Be₄Ti₃C₅(01-18) surface in R-3m
functional: r²SCAN
surface energy: 1.73 J/m^2

HgGa2 in P-3m1, (11-22) surface
functional: r²SCAN+rVV10
remark: perhaps lowered by a distortion
surface energy: 0.57 J/m^2

Ni2AlTe in P4/nmm, (001) surface
functional: r²SCAN+rVV10
surface energy: 0.23 J/m^2

WScC₂(11-28) surface in P6₃/mmc
functional: r²SCAN
surface energy: 2.19 J/m^2

FeMo₈Ta(130) surface in P4/m
functional: r²SCAN
surface energy: 3.33 J/m^2

Nb₆C₅H(10-1) surface in C2/m
functional: r²SCAN
surface energy: 1.75 J/m^2

ThV4O12 in Pbcn, (101) surface
functional: r²SCAN
surface energy: 0.40 J/m^2

CaSn2S2 in P-3m1, (01-12) surface
functional: r²SCAN+rVV10
surface energy: 0.50 J/m^2

Bi₂SnMg₄Ca(106) surface in Amm2
functional: r²SCAN
surface energy: 0.47 J/m^2

Ba3IrO6 in C2/m, (100) surface
functional: r²SCAN
surface energy: 0.84 J/m^2

Mo₂Nb₄C₅(10-1) surface in C2/m
functional: r²SCAN
surface energy: 1.69 J/m^2

Cu2ZnSiSe2S2 in C2, (101) surface
functional: r²SCAN
surface energy: 0.50 J/m^2